We ran PET-OMAD-S (machine-learned potential) on MgCu6Al (Amm2) and found that its mean atomic volume is 12.4 Å^3/atom.